Compound; Space group; Functional; Calculated lowest direct bandgap [eV]; Calculated band gap in the presence of spin-orbit coupling [eV]
B6PoO12; R-3, #148; HSE06; 3.51; 3.56